Computed values

rev-vdW-DF2 predicts that the surface reaction MoO(OH)Br2_ads → MoO2Br2_ads + H_ads on single-crystal Mo(321) has a transition-state O–H bond length for the bond being broken of 1.29 Å, a magnitude of the TS imaginary frequency with the slab atoms held fixed of 1393 cm⁻¹, a transition-state net Bader charge of the adsorbate of -2.09 e and a ZPE correction to E_a,fwd of -0.18 eV. rev-vdW-DF2 predicts that H transfer from adsorbed H2O to adsorbed acac, giving Hacac* + OH*, on Ni(111) (Hacac: acetylacetone (enol), acac: acetylacetonate) has a transition-state O–H bond length for the bond being broken of 1.20 Å, an oxygen-hydrogen distance in the activated complex (bond being formed) of 1.22 Å, a magnitude of the TS imaginary frequency with the slab atoms held fixed of 696 cm⁻¹, a transition-state net Bader charge of the adsorbate of -1.01 e and a ZPE correction to E_a,fwd of -0.12 eV. rev-vdW-DF2 predicts that splitting of chemisorbed CH2OH into adsorbed HCHO and a hydrogen adatom on Al-terminated RuAl(100) has a transition-state O–H bond length for the bond being broken of 1.29 Å, a magnitude of the TS imaginary frequency with the slab atoms held fixed of 1209 cm⁻¹, a transition-state net Bader charge of the adsorbate of -1.33 e and a ZPE correction to E_a,fwd of -0.15 eV. rev-vdW-DF2 predicts that the reaction H2O* + I* → HI* + OH* on the W(110) surface has a transition-state O–H bond length for the bond being broken of 1.91 Å, a hydrogen-iodine distance in the activated complex (bond being formed) of 1.72 Å, a magnitude of the TS imaginary frequency with the slab atoms held fixed of 279 cm⁻¹, a transition-state net Bader charge of the adsorbate of -0.60 e and a ZPE correction to E_a,fwd of -0.14 eV.